DFT results

Mg4PtSi2 (magnesium platinum silicide) (R-3m) was studied in GGA-PBEsol, where its V/N equals 20.0 Å3/atom.

La2SeS3 (Imm2) was studied in MACE-MPA-0+D3(BJ) (machine-learned potential), where its B_0 equals 54 GPa.

CrWCN (P3m1) was studied in GGA-PBEsol, where its near-Fermi-level density of states (DOS, window half-width ≈ 0.2 eV) equals 0.517 states/eV per atom, its average electron speed at the Fermi level equals 3.560 10⁵ m/s, its G_VRH equals 252.1 GPa, its Young's modulus E in the Hill approximation equals 619.4 GPa, its C11 equals 713.0 GPa and its C12 equals 190.9 GPa.

The neutral Vac_N defect (site 2 of 4) in Zr8N7 (zirconium nitride) (C2/m) (30 atoms per supercell) was studied in GGA-PBEsol, where its near-Fermi-level density of states (DOS, window half-width ≈ 0.4 eV) equals 0.349 states/eV per atom.